According to r²SCAN+rVV10, an N atom (in C6H18N3Ta; bonded to 2 C and Ta; one of 3 alike) of the adsorbed product of the step O-H* + O-Ta(NMe2)4* → (O)2Ta(NMe2)3* + HNMe2 (earlier: Ta(NMe2)5 binds at O-H and loses NMe2 as HNMe2) on SiO2 (amorphous, 4.1 surface OH per nm²) (adsorbed at an areal density of 0.69/nm²) (remark: one small patch, and a learned potential made the glass; the surface is metastable, as it has a lower form; the product may have lower forms) has a N–C bond length of 1.46 Å, a N–Ta bond length of 1.98 Å and a z coordinate relative to the highest non-hydrogen atom of the slab without adsorbate of 2.1 Å. At the r²SCAN+rVV10 level, an N atom (bonded to 2 C and Si) of intact adsorbed SiMe2(NMe2)2 on bare GaAs(110) (coverage 0.74 per nm²) shows a N–C bond length of 1.45 Å, a N–Si bond length of 1.70 Å and a z coordinate relative to the highest non-hydrogen atom of the slab without adsorbate of 3.1 Å. According to r²SCAN+rVV10, an N atom (in C8H24N4Zr; bonded to 2 C and Zr, and to Si of the surface; one of 2 alike) of reacted Zr(NMe2)4 (split into C4H12F2N2Zr (with F2 from the slab, with no bond to the surface) and 2 × C2H6N (on Si)) on silicon (100) surface in the 2×1 reconstruction with one fluorine atom bonded to each dimer atom (adsorbed at an areal density of 0.85/nm²) (remark: other products may be lower) has a N–C bond length of 1.48 Å, a N–Zr bond length of 2.72 Å, a N–Si(surf) bond length of 1.78 Å and a z coordinate relative to the highest non-hydrogen atom of the slab without adsorbate of 0.2 Å.